We ran r2SCAN on an In atom (neighbours O at 2.07, 2.15, 2.19, 2.19, 2.20 and 2.48 Å; nearest metal Zn at 2.91 Å; 5.59 Å from the defect) at an O vacancy with one H 2.7 Å away (charge 0; as H on metal; the missing O was bonded to 2 In and 2 Zn; the metals nearest to the vacant site are In at 2.0 Å, Zn at 2.0 Å, In at 2.2 Å, Zn at 2.7 Å and Ga at 3.6 Å) in amorphous mixed oxide of indium, gallium and zinc in the atomic proportions 5:1:6 (remark: a learned potential made the glass; this form is never the stable one in HSE06) and found that its s-projected atomic spin population (PAW sphere) is 0.002 electrons, its α minus β p-electron population in the atom's PAW sphere is 0.002 electrons and its d spin density integrated over the atom's PAW sphere is 0.002 electrons.

We ran r²SCAN on r²SCAN+rVV10 geometries on one Kr atom in amorphous ZrSiO4 (at one cell's bottleneck, in a ring of 1 Zr, 6 Si and 7 O atoms, centred 1.67 Å from the nearest atom of the undisturbed glass, closest contact Kr to O 2.67 Å) (remark: not checked against measurements; a learned potential made the glass) and found that its gas permeation barrier, taken as the maximum insertion energy along the easiest path through the glass with respect to the free gas is 3.44 eV and its diffusion barrier (highest point on the lowest-barrier path through the glass, relative to the lowest-energy site) is 3.11 eV.

When the reaction Ga* + 3 F* + 3 HBr(g) → GaBr3(g) + 3 HF(g) at the added Ga atom (originally bonded to 6 F) on GaF₃(011̄2) + 1 GaF₃ unit (2.01 nm² supercell) is calculated with HSE06-D3(BJ)//r²SCAN+rVV10 (remark: r2SCAN+rVV10 missed its lab check on which materials etch), the overall energy of reaction per atom etched is 0.67 eV.

We ran r²SCAN on HSE06 geometries on a phosphorus dopant on a silicon site neighboring a hafnium dopant on a silicon site in quartz (SiO₂) (space group P3₂21) (charge 0, spin 1/2, about C1 symmetry, nucleus: Si with 4 O at 1.61 to 1.62 Å, 3.04 Å from the atom with the most spin) (remark: this charge is never the stable one) and found that its integrated spin magnetization in the atom's Voronoi volume is 0.013 electrons.

We ran HISS on an Al vacancy near the interface of Al₀.₅Ga₀.₅N strained in-plane to the GaN(0001) lattice (GaN (0001̄) N-face against Al₀.₅Ga₀.₅N, interface 2, 3.5 Å into Al₀.₅Ga₀.₅N, site bonded to 4 N) (remark: one site in one model; a metastable level in HSE06; a broken-symmetry spin state; the same calculation in HSE06 missed its lab check) and found that its ε(+1/0) − E_VBM, GaN is 1.27 eV.

When an O atom (bonded to 1 In, 1 Ga and 1 Zn; 3.47 Å from the defect) at an O vacancy (charge +2; the missing O was bonded to 1 In and 3 Zn; nearest metals Zn at 2.2 Å, Zn at 2.2 Å, Zn at 2.3 Å, In at 2.4 Å and Zn at 3.0 Å) in amorphous mixed oxide of indium, gallium and zinc in the atomic proportions 1:3:6 is calculated with LAK on r²SCAN geometries (remark: such values missed their lab check; a learned potential made the glass; includes a lasting rearrangement of the glass), the C_Q(¹⁷O) is 2.82 MHz.

We ran harmonic transition-state theory on rev-vdW-DF2 on the surface reaction CH₃CH₂OH* → CH₃CH₂O* + H* on the (110) face of molybdenum with 1.1 preadsorbed C6H5CH3 per nm² (supercell area of 1.75 nm²) (remark: this method missed its lab check on clean surfaces' barriers) and found that its log10 of the forward rate constant in s⁻¹ at 200 °C is 12.3, its log10 of the forward rate constant in s⁻¹ at 300 °C is 12.4, its log10 of the forward rate constant in s⁻¹ at 400 °C is 12.5 and its log10(k_rev/s⁻¹) at 300 °C, per site at unit coverages is -2.3.

When an O atom (neighbours Ga at 1.87 Å (which has 6 O), In at 2.08 Å (6 O), In at 2.12 Å (5 O); 3.84 Å from the defect) at an O vacancy (charge +2; the missing O was bonded to 2 In and 2 Zn; nearest metals In at 1.8 Å, Zn at 2.0 Å, Zn at 2.3 Å, In at 3.0 Å and Ga at 3.3 Å) in amorphous mixed oxide of indium, gallium and zinc in the atomic proportions 2:3:1 (broadening width 1 eV, energies corrected to reproduce the experimental peak in ZnO) is calculated with LAK with a full core hole on r²SCAN geometries (remark: not checked against measurements; a learned potential made the glass), the peak absorption cross section at the oxygen K edge (1st peak out of 3) is 0.83 Mb, the O K-edge XAS intensity at the top of peak 2 of 3 (as a cross section) is 0.94 Mb and the absolute height of the 3rd of 3 oxygen K-edge absorption peaks is 0.39 Mb.

When Ca on Ga's site in β-Ga2O3 (space group C2/m) (on the 4i site with 6 O neighbours at a mean 2.00 Å) is calculated with r2SCAN, the QTAIM charge of the Ca atom with the defect in the +1 charge state is 1.57 e.

When the band of the bend of OH bonded to In and Zn (the lower in wavenumber of 2 such; one mode per cell) at the reacting site before the step O-H* + O-SiH2(NHtBu)* → (O)2SiH2* + tBuNH2 (earlier: SiH2(NHtBu)2 binds at O-H and loses NHtBu as tBuNH2) on a-InGaZnO₄ surface at a coverage of 6.9 OH/nm² (1.2 nm² surface cell) is calculated with r²SCAN+rVV10 (remark: one small patch, and a learned potential made the glass; less sure, as it couples to atoms that were held), the relative weight of the specified vibration in the band is 77 %.

When a Cl atom (in Cl4Si2; bonded to Si; one of 4 alike) of the adsorbed product of the step N-Si(SiCl3)Cl2* + H → N-Si(SiCl3)Cl* + HCl (earlier: Si2Cl6 binds at N-H and loses Cl as HCl; SiCl3 = trichlorosilyl) on β-Si3N4(0001) with 6.0 NH2 and 6.0 NH per nm² (coverage 0.67 per nm²) is calculated with HSE06 ΔSCF on r²SCAN+rVV10 geometries (remark: not checked against measurements; the product may have lower forms), the Cl 2p3/2 binding energy shift relative to Cl bonded to Si in gas-phase Si₂Cl₆ is -1.91 eV.

We ran r²SCAN-D4//ωB97X-D3(BJ) on the gas-phase oxygen transfer Ru(CO)3 + N2O → RuO(CO)3 + N2 (remark: the same calculation in ωB97M-V missed its lab check on activation energies; spin-contaminated; a far lower saddle may exist) and found that its activation enthalpy ΔH‡ at 298 K for the singlet pathway from isolated reactants is -7.9 kJ/mol.

We ran r²SCAN on HSE06 geometries on a hafnium dopant on a gallium site in zinc-blende GaAs (charge 0, spin 1/2, about D2 symmetry, nucleus: As with 4 Ga at 2.45 to 2.46 Å, 6.2 Å from the atom with the most spin, mean of 4 alike) (remark: another electronic state than HSE06's) and found that its CQ(⁷⁵As) is -2.84 MHz and its integrated spin magnetization in the atom's Voronoi volume is 0.000 electrons.

We ran G0W0@ωB97X-D3(BJ)//ωB97X-D3(BJ) on gaseous ReI3 (name: rhenium triiodide) (remark: not checked against measurements) and found that its ionization energy of occupied level 19, counted from the highest, degenerate levels grouped is 12.5 eV, its ionization energy of occupied level 20, counted from the highest, degenerate levels grouped is 13.1 eV, its ionization energy of occupied level 21, counted from the highest, degenerate levels grouped is 21.0 eV and its ionization energy of occupied level 22, counted from the highest, degenerate levels grouped is 21.5 eV.

We ran rev-vdW-DF2 on SiH₃SiH₂(ads) on Rh(111) at a preadsorbed hfac coverage of 1.3 nm⁻² (1.57 nm² cell, hfac: hexafluoroacetylacetonate) and found that its nearest-neighbour Si_ads–Rh_surf distance is 2.28 Å, its nearest-neighbour H_ads–Rh_surf distance is 1.62 Å, its longest Si-H bond length in the adsorbate is 1.88 Å and its intramolecular Si–Si bond length of the adsorbed species is 2.35 Å.

When an O atom (bonded to 2 In and 1 Ga; 3.15 Å from the defect) at an O vacancy (charge 0; the missing O was bonded to 3 Ga; nearest metals Ga at 1.5 Å, Ga at 1.8 Å, Ga at 2.4 Å, Ga at 2.9 Å and In at 3.6 Å) in amorphous oxide of In and Ga in the atomic ratio 1:5 is calculated with LAK on r²SCAN geometries (remark: such values missed their lab check; a learned potential made the glass), the C_Q(¹⁷O) is 4.13 MHz.

We ran r2SCAN on bismuth impurity atoms dissolved in WC (space group P6̄m2) (chemical-potential range limited by precipitation of the pure elements or by vacancies forming spontaneously, without other compounds as competing phases) (remark: this method missed its lab check) and found that its activation energy for W-vacancy-mediated diffusion at equilibrium under W-rich conditions, referenced to the most stable site is 9.75 eV, its equilibrium Ea for C-vacancy-assisted diffusion from the ground-state site, W-rich is 9.07 eV, its equilibrium Ea for W-vacancy-assisted diffusion from the ground-state site, C-rich is 9.29 eV and its activation energy for C-vacancy-mediated diffusion at equilibrium under C-rich conditions, referenced to the most stable site is 10.46 eV.

When O_i at the fcc Ir asymmetric Σ75 (3 4̄ 0)/(2 1̄1 10) GB (52.2° misorientation) (MLFF-screened site, rank 120 out of 132 counting from the most stable, areal solute concentration 0.9 atoms/nm²) is calculated with r2SCAN (remark: not checked against measurements), the energy change on moving the solute from its most stable site in bulk Ir to this site (negative if bound) is 0.31 eV.

We ran r²SCAN molecular dynamics on the recoil ejection of H2O from the surface of hydroxylated monoclinic ZrO2(-111), with 2.3 terminal OH, 2.3 bridging OH and 2.3 H2O per nm² (whole H₂O group kicked along the outward surface normal, 1 O–Zr bond to the surface, group's O atom 0.23 Å below the topmost atom, 1.33 nm² cell, 0 K) (remark: not checked against measurements) and found that its outward E_kin of H₂O after escape (estimate for 2.49 eV recoil) is 1.04 eV.

When the transition state for conversion of Zn(C₂H₅)(OH) and H₂O into Zn(OH)₂ and C₂H₆ by homogeneous vapor-phase protonolysis (reaction path with 2S+1 = 1) is calculated with ωB97X-D3(BJ), the magnitude of the imaginary wavenumber is 1434 cm^-1, the r_Zn–H (extra reactant–reactant bond) is 1.82 Å, the Mayer bond order of the extra zinc–hydrogen bond connecting the two reactant fragments is 0.14 and the Hirshfeld charge of the first reactant fragment is 0.12 e.

When a rhodium dopant on a lithium site in trigonal LiNbO₃ is calculated with r²SCAN with HSE06 band edges, the ZPL energy for electron capture by the +3 charge state is 3.27 eV, the Franck-Condon shift dFC for capture of an electron by a center of charge +3 is 0.75 eV, the average phonon energy for electron capture in charge state +3 is 72 meV, the Huang–Rhys factor S (lower bound, electron capture, q = +3) is 10.4, the configuration-coordinate crossing-point barrier for electron capture by the +3 charge state is 2.11 eV and the FWHM at 300 K of the luminescence from electron capture by a centre of charge +3 is 0.58 eV.

We ran r2SCAN on an O atom (bonded to 3 Ga; 3.81 Å from the defect) at interstitial H (charge -1; as a hydroxyl; nearest metals Ga at 2.4 Å, Ga at 2.5 Å, Ga at 2.5 Å, Ga at 2.6 Å and Zn at 2.6 Å) in amorphous oxide of Ga and Zn in the atomic ratio 5:1 (remark: not checked against measurements; a learned potential made the glass; metals trap two of the electrons; includes a lasting rearrangement of the glass; without the cell's charged background, about 0.2 eV higher per unit of positive charge; with the core hole its sign may differ) and found that its initial-state O 1s core-level binding energy shift relative to the O average in the defect-free film is 0.05 eV and its initial-state chemical shift of the O 1s XPS binding energy from the same atom's defect-free value is 0.12 eV.

We ran optB88-vdW on rev-vdW-DF2 geometries on an ordered monolayer of the carboxylic acid C12H22O2 (R-COOH → RCOO* + ½ H2, R = undec-10-enyl) on bare W(110) (4.04 molecules per nm², 2 per cell) (remark: not checked against measurements; noisy by about 0.05 eV) and found that its work function of the surface without the monolayer is 5.07 eV.

When the gas-phase protolysis Hf(CH3O)Cl3 + CH3OH → Hf(CH3O)2Cl2 + HCl is calculated with ωB97X-D3(BJ), the Hf-O bond length in the first product (bond formed by the reaction) is 1.89 Å, the Hf-O Mayer BO (bond formed, product 1) is 1.10, the Hirshfeld charge of Hf in the first product is 0.77 e, the r(H–Cl) for the bond formed in the second product is 1.28 Å and the Mayer bond order of the new H-Cl bond in the second product is 0.99.

When an O atom (neighbours Ga at 1.86 Å (which has 4 O), Zn at 1.96 Å (4 O), Ga at 2.02 Å (5 O), In at 2.46 Å (5 O); 2.75 Å from the defect) at an O vacancy holding one H (charge -1; as H on metal; the missing O was bonded to 1 In and 2 Ga; nearest metals Ga at 1.9 Å, In at 2.0 Å, Ga at 2.5 Å, Zn at 2.7 Å and In at 3.1 Å) in amorphous mixed oxide of indium, gallium and zinc in the atomic proportions 1:2:1 is calculated with HSE06 on r²SCAN geometries (remark: such values missed their lab check; a learned potential made the glass; metals trap two of the electrons, and in HSE06 such forms are almost never as stable as charge +1; includes a lasting rearrangement of the glass), the C_Q(¹⁷O) is 2.55 MHz and the EFG asymmetry parameter η is 0.68.

When the (110) facet of RuAl, Al/Ru-terminated, with adsorbed CH₃C (supercell area of 1.01 nm²) is calculated with optB88-vdW//rev-vdW-DF2 (remark: not checked against measurements), the mean reaction energy per adsorbate for forming the adlayer from CH₄(g) and H₂(g), at 8.9 nm⁻² is 1.62 eV and the mean reaction energy per adsorbate for forming the adlayer from CH₄(g) and H₂(g), at 9.9 nm⁻² is 1.84 eV.

We ran optB88-vdW//rev-vdW-DF2 on Si₃H₈* → SiH₃SiHSiH₃* + H* on Si-terminated C54-TiSi₂(111) with preadsorbed N(CH₃)₂ at 3.7 nm⁻² (supercell area of 1.36 nm²) (remark: the same calculation in rev-vdW-DF2 missed its lab check on clean surfaces' barriers; the layer rearranges into a higher form than its reference, and a lower one may exist; it binds differently on the clean surface; the clean surface's value is doubtful) and found that its change in transition-state energy from the clean surface, with both energies relative to the gas is 0.78 eV.

When an oxygen vacancy neighboring a tungsten dopant on a hafnium site in monoclinic HfO₂ (space group P2₁/c) (charge -2, spin 1, on the O site with 3 Hf at a mean 2.08 Å, about C1 symmetry, nucleus: O with 3 Hf at 2.05 to 2.12 Å, 3.31 Å from the atom with the most spin) is calculated with r²SCAN on HSE06 geometries (remark: the ground state is unsure; in a test radical the isotropic part was over 25% off the all-electron value), the isotropic ¹⁷O HFCC is -5.07 MHz and the ¹⁷O anisotropic hfi parameter (A∥ − a)/2 is -1.58 MHz.

We ran r2SCAN on an O atom (bonded to 3 In and 1 Zn; 3.03 Å from the defect) at an O vacancy (charge 0; the missing O was bonded to 2 In and 2 Zn; nearest metals In at 1.7 Å, In at 2.0 Å, Zn at 2.1 Å, Zn at 2.5 Å and In at 3.6 Å) in amorphous In-Zn oxide (In:Zn = 1:1) (remark: such values missed their lab check; a learned potential made the glass) and found that its C_Q(¹⁷O) is 2.37 MHz and its EFG asymmetry parameter η is 0.06.

When a silicon dopant on a hafnium site neighboring a silicon dopant on a hafnium site in ordered Hf₀.₅Zr₀.₅O₂ (space group Pc) (polar orthorhombic phase, Hf and Zr in alternate (001) planes, charge -1, spin 1/2, about C1 symmetry, nucleus: Zr with 8 O at 2.15 to 2.62 Å, with the most spin) is calculated with r²SCAN on HSE06 geometries (remark: hardly checked against measurements for such a metal; this charge is never the stable one; much of the isotropic part may be the PAW potential's error; the isotropic part is numerically unsure by about 3 MHz; the orbital term is left out, and may be large; the isotropic part lacks core polarization; in a test radical the isotropic part was over 25% off the all-electron value), the isotropic ⁹¹Zr HFCC is 111 MHz.

We ran r2SCAN on Si (space group P63/mmc) (hexagonal-diamond structure, in tension along [10-10], other stresses relaxed) and found that its shortest Si–Si bond length at peak stress among bonds present in the unstrained crystal is 2.36 Å and its d_max(Si–Si) at peak stress over the neighbour pairs of the undeformed lattice is 2.73 Å.

We ran PBEsol on r²SCAN+rVV10 geometries on a freestanding (0001)-oriented film of wurtzite ZnO (P63mc, 6 cation layers thick) (3 H⁺ on the negative surface balanced by as many NH₂⁻ on the positive surface, adsorbed in a 36 Å² (2×2) cell) (remark: not checked against measurements; the relaxation didn't fully converge; unsure, as the film's gap is nearly or fully closed in r2SCAN+rVV10; includes the effect of the field from its faces' net charge; the bare film is only metastable) and found that its reaction energy relative to the bare film per pair of charges added to the surfaces, with uptake of NH₃ (negative if favorable) is -1.102 eV.